Calculations on cleavage on the (100) plane of ZrAl3 (I4/mmm) (D023 structure) with r2SCAN (remark: this method missed its lab check; leaves out plastic flow and lattice trapping) yield a Griffith K_Ic for the least tough crack-front direction of 0.88 MPa m^0.5 and a Griffith fracture toughness K_Ic (max. over crack front orientations) of 0.90 MPa m^0.5.
With r2SCAN, we obtain for cleavage fracture on (110) planes in cubic aluminium phosphide (F-43m) (remark: this method missed its lab check; leaves out plastic flow and lattice trapping) a Griffith K_Ic for the least tough crack-front direction of 0.52 MPa m^0.5 and a Griffith fracture toughness K_Ic (max. over crack front orientations) of 0.56 MPa m^0.5.
Calculations on cleavage fracture on (101) planes in tetragonal vanadium trialuminide (I4/mmm) (TiAl3 prototype, Pearson symbol tI8) with r2SCAN (remark: this method missed its lab check; r2SCAN probably overstates the clean faces' magnetism; leaves out plastic flow and lattice trapping) yield a Griffith K_Ic for the least tough crack-front direction of 0.98 MPa m^0.5 and a Griffith fracture toughness K_Ic (max. over crack front orientations) of 1.00 MPa m^0.5.